- a-In–Ga–Zn–O with cation ratio In:Ga:Zn = 4:1:1, In atom (bonded to 5 O; 3.87 Å from the defect) at an O vacancy (charge 0; the missing O was bonded to 3 In and 1 Zn; nearest metals In at 1.9 Å, In at 2.0 Å, In at 2.4 Å, Zn at 2.7 Å and Ga at 3.6 Å): HSE06 on r²SCAN geometries (remark: such values missed their lab check, which had only other elements; a learned potential made the glass; it may ionize in a larger cell) quadrupole coupling C_Q of ¹¹⁵In -134 MHz